Relaxed structures from a DFT study of an ordered alloy with Ge on 1 of 16 Si sites in Si (Fd-3m); neutral Si15Ge cell of symmetry F-43m, in shear on (111) along [11-2]

They can include metastable forms, forms that only their symmetry keeps from distorting, and reference structures, such as a clean host or a free molecule. Many lattices were held, and may come from another functional.

The crystal with its guest (Si15Ge), relaxed in r2SCAN with the lattice free:
{"group": "F-43m", "cell": {"a": 10.905}, "sites": [["Ge", "4d", 0.25, 0.25, 0.75], ["Si", "4c", 0.25, 0.25, 0.25], ["Si", "16e", 0.1237, 0.1237, 0.8763], ["Si", "16e", 0.1251, 0.1251, 0.3749], ["Si", "24f", 0, 0, 0.25]]}
